DFT results

monoclinic ZrAs₂Te (Pm, No. 6) by r²SCAN+rVV10 (remark: elastically unstable) => C46 -1.3 GPa
FeGeSi30 (P1) by DFT-r2SCAN => C11 170 GPa, C12 57.6 GPa, C13 59.8 GPa, C22 190 GPa, C23 39.7 GPa, C33 188 GPa
tetragonal WPr₂C₂ (P4₂/mnm, No. 136) by DFT-r2SCAN => C11 252 GPa, C12 78.4 GPa, C13 89.8 GPa, C33 188 GPa, C44 65.9 GPa, C66 81.5 GPa
RuSb2O6 (P42/mnm) by DFT-r2SCAN => C11 239 GPa, C12 184 GPa, C13 120 GPa, C33 398 GPa, C44 88.1 GPa, C66 191 GPa
MgFeIr2 (Fm-3m) by DFT-r2SCAN => C11 314 GPa, C12 159 GPa, C44 136 GPa
tetragonal Sn₄ZnAg₃Sr₂ (P-4m2, No. 115) by DFT-r2SCAN => C11 80.4 GPa, C12 34.8 GPa, C13 50.0 GPa, C33 86.7 GPa, C66 24.3 GPa
monoclinic BiAuPd₄ (C2/m, No. 12) by DFT-r2SCAN => C11 203 GPa, C12 133 GPa, C13 105 GPa, C22 201 GPa, C23 124 GPa, C33 213 GPa
monoclinic Ag₂Y₃Si₄ (C2/m, No. 12) by DFT-r2SCAN => C46 -7.9 GPa
monoclinic In₂ZnLa₂ (C2/m, No. 12) by DFT-r2SCAN => C11 85.3 GPa, C12 38.3 GPa, C13 28.2 GPa, C22 102 GPa, C23 35.3 GPa, C33 97.8 GPa
monoclinic SnBaTe₂ (P2₁/c, No. 14) by r²SCAN+rVV10 => C46 -4.0 GPa
orthorhombic CrInBa₂Te₅ (Cmc2₁, No. 36) by r²SCAN+rVV10 => C44 15.2 GPa, C55 26.3 GPa, C66 17.1 GPa
orthorhombic Sn₆Fe₆Gd (Cmcm, No. 63) by DFT-r2SCAN => C44 62.8 GPa, C55 52.3 GPa, C66 51.9 GPa
orthorhombic Zn₂CuMg₂ (Cmc2₁, No. 36) by DFT-r2SCAN => C11 151 GPa, C12 29.9 GPa, C13 51.2 GPa, C22 117 GPa, C23 41.3 GPa, C33 106 GPa
triclinic ZnPbBP₂O₉ (P-1, No. 2) by DFT-r2SCAN => C45 -4.1 GPa, C46 -12.1 GPa, C56 3.3 GPa
monoclinic ZnCs₂O₂ (P2₁/c, No. 14) by DFT-r2SCAN => C46 -0.6 GPa
monoclinic MnKO₂ (P2₁/m, No. 11) by r²SCAN+U => C46 4.4 GPa